Simulation summary

ScTaC2 (11-20) [No. 166], 7.9-Å-thick slab | PBE | density of electronic states g(E) within roughly 0.2 eV on either side of the Fermi level: 0.345 states/eV per atom
silver gallium ditelluride (AgGaTe2) [No. 122], (110) surface, 6.7-Å-thick slab | LDA | computed minimum direct band gap: 0.942 eV; vs measured: bulk AgGaTe2 (chalcopyrite, I-42d): band gap = 1.32 eV (298 K, direct)
WSiGe (0001) [No. 153], 8.9-Å-thick slab | r2SCAN | work function Φ: 4.32 eV
theta-CuGa2 (001), 17.3-Å-thick slab | PBEsol | density of electronic states g(E) within roughly 0.2 eV on either side of the Fermi level: 0.372 states/eV per atom
GeSi7 [Pm], Ga substituting for Ge (site 2 of 2), 1 in 4 | AM05 (remark: doubtful: it includes the strain energy of another functional's geometry) | ΔE_sub: 0.59 eV
2H-WSSe [P63mc], sheet, 3 layers | rev-vdW-DF2 (remark: doubtful) | ionization energy: 5.92 eV
TiSSe [No. 164], sheet, thickness of 3 layers | PET-MAD-S 1.6 (machine-learned potential) (remark: doubtful: it includes the strain energy of another functional's geometry) | cleaving energy: -0.02 J/m2
HfPtSe2Te2 [No. 6], sheet, 1 ML | LDA (remark: doubtful) | density of electronic states g(E) within roughly 0.2 eV on either side of the Fermi level: 0.245 states/eV per atom
MnFeGaAs [P21], (001) surface, 14.1 Å film | PBEsol | work function Φ: 4.51 eV
Zr2TiN3 [No. 164] | r²SCAN+D3(BJ)+SOC | density of electronic states g(E) within roughly 0.4 eV on either side of the Fermi level: 0.336 states/eV per atom
Y2TaNbO8 [No. 5], neutral V_O (site 2 of 4), 24-atom simulation cell | PBEsol | computed widest band gap in the vicinity of the Fermi level: 2.448 eV | computed E_LUMO − E_HOMO: 0.990 eV
beta-niobium subnitride (11-20) [No. 162], 10.5-Å-thick slab | PBE | surface energy σ: 2.93 J/m2
HfZr2CN2 [P3m1], neutral Hf vacancy, 24-atom cell, from the pure elements | r2SCAN (remark: doubtful) | E_form: 5.10 eV
Ruddlesden-Popper barium orthoplumbate (001), 13.4-Å-thick slab | HSE06@PBE | electron affinity: 2.60 eV
Cu2NiSn (001) [No. 63], 6.5-Å-thick slab | BLYP (remark: doubtful: it includes the strain energy of another functional's geometry) | surface energy σ: 0.69 J/m2
fluorite-type cobalt disilicide (111) [No. 225], 12.3-Å-thick slab | vdW-DF-cx | computed band-gap energy: 0.00 eV
BaSrHfTiO6 [Pmmm] | SevenNet-0 (machine-learned potential) | bulk modulus B0: 165 GPa
PtNiGe2 [Pmc21], (010) surface, 17.9 Å film | PBE | density of electronic states g(E) within roughly 0.2 eV on either side of the Fermi level: 0.452 states/eV per atom
copper(II) metasilicate (CuSiO3) [No. 51], sheet, 1 ML | LDA (remark: not the ground state) | net magnetization: 0.20 μB per atom
Ga3BP4 [No. 160], Si_P (site 1 of 4), x_Si = 25% | PBE | a-axis lattice constant: 3.742 Å | cell parameter along the c axis: 37.14 Å | average bond length at the dopant site (4 nearest neighbors): 2.281 Å | ΔV_atom/V_atom: 1.304 %
sodium zinc antimonide (NaZnSb) [No. 129], (100) surface, 11.0-Å-thick slab | WC | ionization energy: 3.36 eV
In2NP [Pmc21], (110) surface, 16.6 Å film | r²SCAN+D4 | computed band-gap energy: 0.62 eV
ordered ZrSe0.5S1.5, sheet | GFN1-xTB (tight binding) (remark: doubtful: the cell and its end members may not have kept one structure) | alloy formation energy referenced to the corresponding ZrS2 and ZrSe2 sheets: -15.77 meV atom⁻¹
NaLaOSe [R3m], (11-20) surface, 16.0 Å film | PBE | ionization energy: 3.95 eV
PbSnO2 [No. 99], sheet, thickness of 3 layers | HSE06@PBE | computed band-gap energy: 1.01 eV
H4MnO2Br2 [C2/m] | PBEsol (remark: not the ground state) | mean atomic volume: 14.5 Å³ per atom
VGaSb [P3112], (0001) surface, 6.9 Å film | PBEsol (remark: doubtful) | mean distance to the closest neighbouring atom: 2.670 Å | height difference between the highest and lowest nuclei in the film: 5.252 Å | minimum nearest-neighbour distance: 2.559 Å
t-hafnium(IV) oxide (101), 8.8-Å-thick slab | PBE0@PBE | electron affinity: 1.47 eV; vs measured: HfO2 (phase not stated): electron affinity = 2.7 eV
YbSi [Cmcm], (001) surface, 5.8 Å film | r²SCAN+rVV10 | work function Φ: 3.59 eV
MoSTe [P-3m1], Br substituting for S, 1 in 8 | HSEsol | total magnetic moment per cell: 1 μB | max. atomic spin moment ms: 0.281 μB
CdSn5O6 [No. 25] | PBE | a-axis lattice constant: 3.934 Å | lattice parameter b: 11.54 Å | cell parameter along the c axis: 4.934 Å
Li2AgPd [No. 225] | LDA | mean atomic volume: 13.1 Å³ per atom